Computed values

W4AlSe8 (F-43m) | GFN1-xTB (tight binding) | density of states within about 0.4 eV of the Fermi level: 0.616 states/eV per atom
trigonal Y₃Bi₂S (101̄0) (P3̄m1), 14.6 Å slab | SevenNet-0 (machine-learned potential) | surface energy: 0.83 J/m²
RbTlO (C2/m), neutral O vacancy, 36-atom cell | HSE | calculated widest gap near the Fermi level: 1.218 eV | calculated gap between filled and empty levels: 0.860 eV
beta-Co (110), 6.1 Å slab | GGA-PBEsol | net magnetic moment: 1.69 μB per atom
tetragonal BaCaNi₂Si₂ (P4mm), Lu substitutional on Ba (Lu_Ba), 1 out of 4 | r²SCAN | substitution energy: -0.22 eV
triclinic SrPS₄ (P1̄) | r2SCAN+rVV10 (remark: doubtful) | mean electron effective mass: 2.07 electron masses
BaMg3 (Fm-3m), (110) surface, 11.0 Å film | r²SCAN | work function: 2.40 eV
BaAgF6 (C2/m) | r²SCAN | volume: 14.9 Å³ per atom
orthorhombic AgAlO₂ | r2SCAN+D3(BJ)-ATM | formation energy: -2.11 eV per atom
RhCo3 (P63/mmc), (0001) surface, 6.1 Å film | GGA-PBEsol (remark: doubtful) | net magnetic moment: 1.48 μB per atom
orthorhombic K₃NbSe₂Te₂ (Fmm2), As substitutional on Te (As_Te), 1 out of 8 | HSE | calculated widest gap near the Fermi level: 0.930 eV | calculated gap between filled and empty levels: 0.810 eV | net spin moment of the cell: 1 μB | largest spin moment on one atom: 0.392 μB
TiTa2 (I4/mmm), (110) surface, 9.3 Å film | PBEsol+SOC | work function: 4.81 eV
rhombohedral La₂Rh₃Zn (R3̄m), Al substitutional on Zn (Al_Zn), 1 out of 4 | GGA-PBEsol | density of states within about 0.4 eV of the Fermi level: 0.474 states/eV per atom
LaCoGe3 (I4mm), Sn substituting for Ge (5-fold site), 1 in 15 | HSEsol | density of states within about 0.4 eV of the Fermi level: 0.280 states/eV per atom
monoclinic BaCaSnSb₂ (C2) | LDA | density of states within about 0.4 eV of the Fermi level: 0.421 states/eV per atom
trigonal Mg₆Rh₂Pd (P3̄m1), Sn substitutional on Mg (Sn_Mg) (next to 3 Mg, 1 Pd and 3 Rh), 1 out of 24 | r²SCAN | substitution energy: -0.23 eV